formula & case & functional & remark & mean radius R_1 of the first coordination shell of P [angstrom] & shortest P nearest-neighbor distance [angstrom] & longest P nearest-neighbor bond length [angstrom] & P off-center displacement [angstrom] & average first-shell distance around the replaced atom in the undoped lattice [angstrom] \\
\hline
tetragonal SnO2 (P42/mnm) doped with 5.7×10²⁰ cm⁻³ P (2.08% of the Sn sites) & periodic array of neutral dopants, at the undoped r2SCAN lattice, site symmetry mmm & r²SCAN & not checked against measurements & 1.781 & 1.765 & 1.813 & 0.00 & 2.064 \\